Computed values

compound & symmetry & system & theory & result \\
\hline
1T-titanium diselenide & - & point defect P$_\text{Se}$, 25% P-doped & LDA & DOS within ~0.4 eV of E$_F$ 0.448 states/eV per atom \\
NiAl & No. 123 & - & revPBE & DOS within ~0.4 eV of E$_F$ 0.455 states/eV per atom; direction-averaged Drude plasma frequency 7.032 eV; basal-plane Drude plasma energy ħω_p 7.086 eV; c-axis Drude plasma frequency 6.923 eV; direction-averaged ρλ 7.473 10⁻¹⁶ Ω m²; resistivity–mean free path product in the basal plane 7.444 10⁻¹⁶ Ω m² \\